C4H3AgN2O (space group P21/c) was studied in r²SCAN+rVV10, where its effective mass of electrons in the layer plane equals 1.8 mₑ, its density-of-states mass of conduction electrons equals 4.3 mₑ, its 300 K effective density of conduction-band states N_C equals 2.2e+20 cm^-3, its spacing of the two lowest CBs equals 0.00 eV, its valence-band hole effective mass equals 1.8 mₑ and its hole mass m_h along the layers equals 1.4 mₑ.